Calculated properties

compound	space group	case	functional	computed widest gap near the Fermi level [eV]	computed gap between filled and empty levels [eV]
ordered AlAs0.25Sb0.75	R3m, rhombohedral	Sn dopant on a Sb site (site 3 of 3), +3% biaxial strain in the (0001) plane (cubic {111}), 1 in 12 substituted	r2SCAN	0.452	0.000